DFT-PBE predicts that ordered Ba1.5Sr0.5TiO4 in Amm2, No. 38 (remark: doubtful: it includes the strain energy of another functional's geometry) has an enthalpy of formation of -2.95 eV/atom.

AM05 predicts that SnGe3SeTe3 in Cm (remark: doubtful: it includes the strain energy of another functional's geometry) has an enthalpy of formation of -0.17 eV/atom.

DFT (r2SCAN) predicts that Mg2GeSiO6 in R3 (remark: doubtful: it includes the strain energy of another functional's geometry) has an enthalpy of formation of -2.69 eV/atom.

DFT (LDA) gives Sc2CS in R3m, No. 160 an enthalpy of formation of -0.91 eV/atom.

MACE-MPA-0 (machine-learned potential) predicts that CoAg3 in Pmmm has an enthalpy of formation of 0.31 eV/atom.

MACE-MPA-0 (machine-learned potential) predicts that scandium niobium hydride (ScNbH2) in Pmmm, No. 47 has an enthalpy of formation of -0.34 eV/atom.

PBE+D3(BJ) gives ordered InSe0.75S0.25 in P-3m1, No. 164 (P-3m1-ordered, unlike-pair fraction 17%) an enthalpy of formation of -0.51 eV/atom.

LAK predicts that the Rh-Mo-Al compound RhMoAl2 in P4/mmm, No. 123 (remark: doubtful: it includes the strain energy of another functional's geometry) has an enthalpy of formation of -0.53 eV/atom.

DFT-PBEsol gives ordered InP0.25As0.75 in Amm2, No. 38 an enthalpy of formation of -0.19 eV/atom.

PBE+U gives the Ba-Eu-Pd compound Ba5Eu2Pd13 in P-3m1, No. 164 an enthalpy of formation of -0.57 eV/atom.

PET-OMAD-S (machine-learned potential) predicts that indium aluminum phosphide (In2AlP3) in P-3m1, No. 164 (P3m1-ordered, unlike-pair fraction 17%) has an enthalpy of formation of -0.12 eV/atom.

DFT-PBE gives ordered Ta0.25Nb0.75SSe in P3m1, No. 156 (remark: doubtful: it includes the strain energy of another functional's geometry) an enthalpy of formation of -0.94 eV/atom.

DFT-PBEsol predicts that Cs2SnI6 in Fm-3m has an enthalpy of formation of -1.13 eV/atom.

Experimentally, Sb2Te3 (R-3m) has a formation enthalpy of -56.5 kJ/mol (rhombohedral, 298 K). r²SCAN+rVV10 predicts that Sb2Te3 in R-3m (remark: doubtful: it includes the strain energy of another functional's geometry) has an enthalpy of formation of -0.13 eV/atom.

PBEsol+D3 predicts that ordered Sn0.5Si0.5S2 in C2, No. 5 (remark: doubtful: it relaxed to a cell whose proportions differ from the given one's by over 8%) has an enthalpy of formation of -0.56 eV/atom.

PBE+D3(BJ) gives ScNbPSe2 in R3m, No. 160 an enthalpy of formation of -1.13 eV/atom.